Calculated properties

## a 5-atom Mn cluster on bare NiAl(110), unreacted with the surface
r2SCAN+rVV10 results
remark: this method missed its lab check; the heaped form may be barely stable, or a saddle
E$_{upright}$/heaped − E$_{flat}$: 1.02 eV

## adsorbed bismuth cluster of 5 atoms on single-layer WS$_2$, unreacted with the surface
PBEsol results
remark: the same calculation in r2SCAN+rVV10 missed its lab check
E$_{upright}$/heaped − E$_{flat}$: -1.18 eV

## In_6 supported on non-terminated Ge(100) with a p(2×2) buckled-dimer structure, unreacted with the surface
r2SCAN+rVV10 results
remark: this method missed its lab check; the flat form isn't level
E$_{upright}$/heaped − E$_{flat}$: 0.68 eV

## Fe_3 supported on β-Si$_3$N$_4$ (10-10) with 4.5 NH$_2$ per nm² and 4.5 NH per nm², unreacted with the surface
r2SCAN+rVV10 results
remark: this method missed its lab check; may include a change of the surface itself; an atom lies within the surface; rests on an intact structure that is metastable against reacting with the surface; the flat form isn't level
E$_{upright}$/heaped − E$_{flat}$: -0.05 eV

## 2-atom Nb cluster on the bare MgO(100) surface, unreacted with the surface
r2SCAN+rVV10 results
remark: this method missed its lab check; the heaped form may be barely stable, or a saddle
E$_{upright}$/heaped − E$_{flat}$: 1.58 eV

## a 4-atom Zn cluster on monolayer MoS2, unreacted with the surface
HSE06+D3(BJ)//r2SCAN+rVV10 results
remark: the same calculation in r2SCAN+rVV10 missed its lab check
E$_{upright}$/heaped − E$_{flat}$: 0.06 eV

## a 5-atom Mo cluster on bare monoclinic ZrO2(-111), unreacted with the surface
rev-vdW-DF2 results
remark: the same calculation in r2SCAN+rVV10 missed its lab check
E$_{upright}$/heaped − E$_{flat}$: -0.83 eV

## Fe5 cluster on Ti(0001), unreacted with the surface
RPBE results
remark: the same calculation in r2SCAN+rVV10 missed its lab check; a larger cell may hold a lower, longer shape; the slab's magnetism may be an artefact; its magnetic state differs between methods
E$_{upright}$/heaped − E$_{flat}$: 1.63 eV

## Mg6 cluster on Al(111), unreacted with the surface
PBEsol results
remark: the same calculation in r2SCAN+rVV10 missed its lab check
E$_{upright}$/heaped − E$_{flat}$: 0.24 eV

## 4-atom Sn cluster on Si(100)-(2×1):H with one H on each dimer atom, unreacted with the surface
HSE06+D3(BJ)//r2SCAN+rVV10 results
remark: the same calculation in r2SCAN+rVV10 missed its lab check; rests on an intact structure that is metastable against reacting with the surface
E$_{upright}$/heaped − E$_{flat}$: -0.17 eV

## Co_3 on a bare (110)-oriented rutile TiO$_2$ substrate, unreacted with the surface
rev-vdW-DF2 results
remark: the same calculation in r2SCAN+rVV10 missed its lab check; an atom lies within the surface; the lowest form lies wholly beneath the top layer; the two forms lie at unlike depths, so it's no preference of shape; another search's cluster is lower in this method; depends on the slab's thickness
E$_{upright}$/heaped − E$_{flat}$: 0.29 eV

## adsorbed magnesium cluster of 2 atoms on single-layer MoTe$_2$, unreacted with the surface
r2SCAN+rVV10 results
remark: this method missed its lab check
E$_{upright}$/heaped − E$_{flat}$: 0.29 eV

## Ti_5/m-HfO$_2$(-111) (clean surface), unreacted with the surface
r2SCAN+rVV10 results
remark: this method missed its lab check; the flat form isn't level
E$_{upright}$/heaped − E$_{flat}$: 0.06 eV

## Sb6 cluster on Ir(111), unreacted with the surface
PBEsol results
remark: the same calculation in r2SCAN+rVV10 missed its lab check; a larger cell may hold a lower, longer shape
E$_{upright}$/heaped − E$_{flat}$: 2.95 eV